First-principles data

* Ga2O3, Ga migration by the vacancy mechanism, β-phase, charge -3: r2SCAN (remark: r2SCAN's structures in the smaller cell weren't those of the larger; not checked against measurements) migration barrier (one hop, over the shortest distance, 3.04 Å) 0.96 eV
* HfO$_{2}$, diffusion of the $\mathrm{Mg_{Hf}}$-$\mathrm{V_{Hf}}$ complex, monoclinic, q = -6: HSE06 (remark: The guest and the vacancy have formal charges of one sign, so they may repel, and be kept together only by the definition; this method missed its lab check) migration barrier (along [0 0 1]) 2.13 eV
* SiGe, manganese diffusing interstitially, ordered zinc-blende, q = 0, unpaired electrons: 3: RPA+ on r²SCAN's orbitals migration barrier (in all three dimensions) 0.58 eV
* BAs, germanium diffusing interstitially, zinc-blende, q = +2: RPA+ on HSE06's orbitals (remark: In r2SCAN a form with the displaced host atom further from the guest, or the host further rearranged, lies up to 0.7 eV below the lowest compact form; this method missed its lab check) migration barrier (in all three dimensions) 1.77 eV
* In$_{2}$O$_{3}$, diffusion of the $\mathrm{S_{O}}$-$\mathrm{V_{O}}$ complex, bixbyite, q = +2: RPA+ on HSE06's orbitals (remark: this method missed its lab check) migration barrier (in all three dimensions) 2.44 eV
* MgO, zinc diffusing interstitially, rock-salt, q = 0: r2SCAN (remark: this method missed its lab check) migration barrier (in all three dimensions) 0.87 eV
* BN (No. 194), chromium diffusing interstitially, hexagonal, q = 0: r2SCAN (remark: At the highest saddle the closed shell isn't the lowest electronic state; If the spin changes on the way, to 4 unpaired electrons, the barrier in r2SCAN could be as low as 0.35 eV; If the spin changes on the way, to 4 unpaired electrons, the barrier in HSE06 could be as low as 0.19 eV; If the spin changes on the way, to 2 unpaired electrons, the barrier in r2SCAN in the smaller cell could be as low as 1.31 eV) migration barrier (within the (0 0 1) plane) 2.17 eV
* Si$_{3}$N$_{4}$, indium diffusing interstitially, β-phase, q = +1: r2SCAN (remark: this method missed its lab check) migration barrier (along [0 0 1]) 0.05 eV
* ZnTe, magnesium diffusing interstitially, zinc-blende, q = +2: RPA+ on HSE06's orbitals (remark: this method missed its lab check) migration barrier (in all three dimensions) 0.58 eV
* Ba$_{4}$MgC$_{4}$N$_{8}$F$_{2}$ (No. 14), vacancy-mediated fluorine self-diffusion, ion charge: -1, path: the easiest: HSE06 on a learned potential's paths migration barrier 1.77 eV
* GaAs, sulfur diffusing interstitially, zinc-blende, q = 0: HSE06 migration barrier (in all three dimensions) 0.87 eV
* KI, vacancy-mediated iodine self-diffusion, rock-salt, q = +1: r2SCAN migration barrier (one hop, over the shortest distance, 5.02 Å) 0.67 eV
* Al2O3, Sc migration by the vacancy mechanism, θ-phase, on Al's site, paired with a vacancy of Al, charge -3: RPA+ on r²SCAN's orbitals (remark: this method missed its lab check) migration barrier (along [0 1 0]) 2.55 eV
* ZnSe, manganese diffusing interstitially, zinc-blende, q = +1, unpaired electrons: 4: RPA+ on HSE06's orbitals (remark: this method missed its lab check) migration barrier (in all three dimensions) 0.40 eV
* Ruddlesden–Popper Ti$_{2}$Sr$_{3}$O$_{7}$ (No. 139), strontium diffusing interstitially, ion charge: 2, path: the easiest: r²SCAN on a learned potential's paths migration barrier 1.20 eV
* TaLiO$_{3}$, vacancy-mediated lithium self-diffusion, rhombohedral, q = -1: RPA+ on r²SCAN's orbitals (remark: not checked against measurements) migration barrier (one hop, over the shortest distance, 3.75 Å) 1.37 eV
* ZrO$_{2}$, palladium diffusing interstitially, monoclinic, q = +2: HSE06 (remark: this method missed its lab check) migration barrier (within the (1 0 0) plane) 3.54 eV
* GaSb, carbon diffusing interstitially, zinc-blende, q = 0: HSE06 migration barrier (in all three dimensions) 0.48 eV
* antiperovskite Sr3SnO (Pm-3m), O migration by the vacancy mechanism, path: the easiest: r²SCAN+rVV10 on a learned potential's paths migration barrier 3.79 eV
* hexagonal GeSb$_{4}$Te$_{7}$ (No. 164), vacancy-mediated tellurium self-diffusion, ion charge: -2, path: the easiest: HSE06 on a learned potential's paths migration barrier 0.94 eV
* GeO$_{2}$, nickel diffusing interstitially, α-quartz, q = +1, unpaired electrons: 1: HSE06 (remark: this method missed its lab check) migration barrier (along [0 0 1]) 0.27 eV
* Si, Co migration by the interstitial mechanism, diamond-cubic, charge +1, unpaired electrons: 2: RPA+ on HSE06's orbitals migration barrier (in all three dimensions) 0.66 eV
* HfSiO4, B migration by the interstitial mechanism, zircon-type, charge +3: RPA+ on r²SCAN's orbitals (remark: this method missed its lab check) migration barrier (along [0 0 1]) 0.60 eV
* Sr3SmRhO6 (R-3c), Sr migration by the vacancy mechanism, charge: 2, path: the easiest: r²SCAN on a learned potential's paths migration barrier 1.72 eV
* cubic LaAlO3 (Pm-3m), La migration by the interstitial mechanism, charge: 3, path: the easiest: r²SCAN on a learned potential's paths migration barrier 1.09 eV
* CsBr, vacancy-mediated bromine self-diffusion, CsCl-type, q = +1: RPA+ on HSE06's orbitals (remark: not checked against measurements) migration barrier (one hop, over the shortest distance, 4.33 Å) 0.35 eV
* SnO$_{2}$ (No. 136), nitrogen diffusing interstitially, rutile, q = +1, unpaired electrons: 2: HSE06 (remark: If the spin changes on the way, to 0 unpaired electrons, the barrier in r2SCAN could be as low as 1.06 eV; If the spin changes on the way, to 0 unpaired electrons, the barrier in HSE06 could be as low as 1.03 eV) migration barrier (along [1 -1 0]) 1.74 eV
* GaN, vacancy-mediated nitrogen self-diffusion, wurtzite, q = +3: RPA+ on r²SCAN's orbitals (remark: not checked against measurements) migration barrier (one hop, over the shortest distance, 3.18 Å) 2.92 eV
* AlAs, vanadium diffusing interstitially, zinc-blende, q = +2, unpaired electrons: 3: r2SCAN migration barrier (in all three dimensions) 1.80 eV
* SiC, diffusion of the $\mathrm{Sn_{Si}}$-$\mathrm{V_{Si}}$ complex, 4H, q = -2, unpaired electrons: 2: r2SCAN (remark: this method missed its lab check) migration barrier (within the (0 0 1) plane) 2.93 eV
* ZnO, Zn migration by the vacancy mechanism, wurtzite, charge -2: r2SCAN (remark: not checked against measurements) migration barrier (one hop, over the second shortest distance, 3.24 Å) 1.01 eV
* Al$_{5}$Y$_{3}$O$_{12}$ (No. 230), diffusion of the $\mathrm{S_{O}}$-$\mathrm{V_{O}}$ complex, garnet, q = 0: HSE06 (remark: At the highest saddle the closed shell isn't the lowest electronic state) migration barrier (along [1 -1 -1]) 3.64 eV, top of the highest hop in which the guest moves 3.04 eV